Simulation summary

ScGa2AlO6 [R3] by GGA-PBEsol -> harmonic average of the effective mass of holes over crystal directions 2.173 m₀
GaInScN3 [P3m1] by GW (G0W0 from PBE) -> theoretical direct gap Eg,dir 2.599 eV
ZrSiO4 [F-43m] by GGA-PBEsol -> theoretical band-gap energy 5.00 eV; vs experimental value: ZrSiO4 (amorphous): band gap 6.0 eV
WMo2 [P-3m1] by GGA-PBEsol -> atomic volume 15.5 Å³/atom
Rb2Sn2O5 [P4/mmm] by GGA-PBE -> atomic volume 17.0 Å³/atom
SnGeO4 [Pmn21], +2.25% shear strain between [001] and [100] by GGA-PBE -> total energy per atom referenced to zero strain 1.617 meV/atom, τ_shear 2.056 GPa
Ge2SSe [Pmn21] by rev-vdW-DF2 -> lattice parameter along the a axis 3.785 Å, b 21.62 Å, lattice constant c 4.366 Å, ρ_calc 4.766 g cm⁻³, average distance from each atom to its closest neighbor 2.501 Å, d_min(Ge–first shell) 2.442 Å
Mg2SSe [P-4m2] by PET-OMAD-S (machine-learned potential) -> second-order elastic constant C44 20.53 GPa, Hill-averaged Poisson ratio 0.371, speed of sound (longitudinal, polycrystalline) 5.013 km/s, speed of sound (shear waves, polycrystal) 2.270 km/s, Debye temperature ΘD from the average sound velocity 263.2 K
SnGeSe4 [P2/m] by PBE+D3(BJ) (remark: doubtful) -> D(E) averaged from about 0.2 eV below to about 0.2 eV above EF 0.134 states/eV per atom
Si4CSn3 [Pm], +3% uniaxial strain along [010] by GGA-PBEsol -> atomic volume 21.8 Å³/atom
Fe5Ni [Cmmm], at 7.5 GPa by SCAN -> D(E) averaged from about 0.2 eV below to about 0.2 eV above EF 0.592 states/eV per atom, near-EF spin polarization -50.87 %, highest spin moment of any atom 2.832 Bohr magnetons
Sc3YO6 [R3] by MACE-MPA-0 (machine-learned potential) -> atomic volume 12.6 Å³/atom